Simulation summary

- PbCl2, sheet: GGA-PBE VBM depth below vacuum 7.48 eV
- Mo$_{3}$SSe$_{3}$Te$_{2}$, nanosheet: GGA-PBEsol (remark: doubtful) VBM depth below vacuum 5.27 eV
- BiSbTe$_{3}$, nanosheet, +3% biaxial strain in its plane: HSE06@PBE (remark: doubtful) VBM depth below vacuum 5.45 eV
- Sb$_{4}$Se$_{3}$Te$_{3}$, nanosheet, +4.5% biaxial strain in its plane: GGA-PBEsol (remark: doubtful) VBM depth below vacuum 5.15 eV
- GaTe, sheet, +1.2% biaxial strain in its plane: HSE06@PBE VBM depth below vacuum 5.62 eV
- Ge4SSeTe2, freestanding sheet, biaxially strained in plane by +1.6%: HSE06@PBE VBM depth below vacuum 4.79 eV
- TiZr$_{2}$S$_{6}$, nanosheet, +1.2% uniaxial strain in its plane, at right angles to a shortest lattice vector: GGA-PBEsol VBM depth below vacuum 6.17 eV
- WSSe, nanosheet, -0.8% biaxial strain in its plane: PBE0@PBE (remark: doubtful) VBM depth below vacuum 6.33 eV
- TiBr3, sheet: HSE VBM depth below vacuum 6.78 eV
- CdGeI$_{6}$, nanosheet, -0.8% biaxial strain in its plane: GGA-PBEsol VBM depth below vacuum 6.01 eV
- ZrAsBr, nanosheet, -1.2% uniaxial strain in its plane, at right angles to a shortest lattice vector: PW91 (remark: doubtful) VBM depth below vacuum 5.17 eV
- CdBi2Te4, sheet, on the lattice of MnBi2Te4: HSE VBM depth below vacuum 5.47 eV